DFT results

With PBEsol, we obtain for SnGeSi<sub>4</sub>O<sub>12</sub> (space group C222) a density of 2.972 g/cm³, a mean distance to the nearest neighbour of 1.641 Å, a lattice constant a of 5.178 Å, a lattice constant b of 9.221 Å, a lattice constant c of 11.60 Å and a mean distance from Ge to its 4 nearest neighbours of 1.739 Å.
With r2SCAN, we obtain for CsKRb<sub>2</sub>Zr<sub>2</sub>F<sub>12</sub> (space group P3m1) a density of 3.978 g/cm³, a mean distance to the nearest neighbour of 2.213 Å, a lattice constant a of 6.156 Å, a lattice constant c of 9.582 Å, a mean distance from Cs to its 12 nearest neighbours of 3.106 Å and a mean distance from K to its 12 nearest neighbours of 3.037 Å.
Calculations on Mg<sub>2</sub>Zn<sub>2</sub>Si<sub>4</sub>P<sub>5</sub>N<sub>3</sub> (space group P1) with PBE yield a density of 3.134 g/cm³, a mean distance to the nearest neighbour of 2.014 Å, a lattice constant a of 5.643 Å, a lattice constant b of 6.247 Å, a lattice constant c of 7.344 Å and a mean distance from N to its 2 nearest neighbours of 1.788 Å.
With PBE, we obtain for K2Na3Ag3Se4 (space group Cm) a density of 3.757 g/cm³, a mean distance to the nearest neighbour of 2.774 Å, a lattice constant a of 17.63 Å, a lattice constant b of 4.639 Å, a lattice constant c of 9.798 Å and a β of the conventional cell of 119.8 °.